| Compound | Space group | Case | Method | Result |
|---|---|---|---|---|
| BaO3 | Aea2 | P = 7.5 GPa | PBE0+SOC | volume 15 Å^3/atom |
| ScSeF | C2/m | (001) biaxial strain, ε = +2.25% | HSE06+D3 | theoretical smallest direct gap 2.811 eV; E(ε) − E(0) 6.434 meV/atom; mean biaxial stress (tension positive) 2.710 GPa |
| VTa2Si2Ge | Cmmm | - | HSE06 | formation energy -0.2 eV atom⁻¹ |
| Ru3NbTa | Cmcm | - | SCAN+rVV10 | DOS near EF (about ±0.4 eV) 0.601 states/eV per atom; enthalpy of mixing ΔH_mix from the I4/mmm end members Ta2Ru3 and Nb2Ru3 -0.411 meV/atom |